trigonal Te, substitutional Se dopant (Se_Te) by r²SCAN+rVV10 with HSE06 band edges (remark: this method missed its lab check) -> only stable charge state q 0.00 e
rhombohedral BaTiO3 (R3m), H on O's site by r²SCAN with HSE06 band edges (remark: a further charge may be stable; this method missed its lab check) -> only stable charge state q 1 e
zinc-blende InP, N dopant on a P site (N_P) by HSE06 -> only stable charge state q 0.00 e
2H-WSe2 (P63/mmc), Mo on W's site by HSE06 (remark: a further charge may be stable) -> only stable charge state q 0.00 e
zinc-blende GaAs, Pd interstitial defect (Pdᵢ) by r²SCAN with HSE06 band edges (remark: a lower state may be missing; a further charge may be stable) -> only stable charge state q 0.00 e
3R-MoS₂ (R3m, rhombohedral), W dopant on a Mo site (W_Mo) by r²SCAN+rVV10 with HSE06 band edges (remark: a further charge may be stable) -> only stable charge state q 0.00 e
cuprite (Cu₂O), Au dopant on a Cu site (Au_Cu) by r²SCAN with HSE06 band edges (remark: a further charge may be stable) -> only stable charge state q 0.00 e
cubic InAs (F4̄3m, cubic), B dopant on an In site (B_In) by HSE06 (remark: this method missed its lab check) -> only stable charge state q 0.00 e
α-SnO, vanadium dopant on a Sn site by DD-RSH-CAM (remark: this method missed its lab check) -> only stable charge state q 0.00 e
In₄AsP₃ (P4̄3m, cubic), N dopant on a P site (N_P), atomically ordered alloy by r²SCAN+rVV10 with HSE06 band edges -> only stable charge state q 0.00 e
rutile SnO₂, Ce dopant on a Sn site (Ce_Sn) by r²SCAN with HSE06 band edges (remark: not checked against measurements) -> only stable charge state q 0.00 e
zinc-blende InSb, As dopant on a Sb site (As_Sb) by r²SCAN+rVV10 with HSE06 band edges (remark: this method missed its lab check) -> only stable charge state q 0.00 e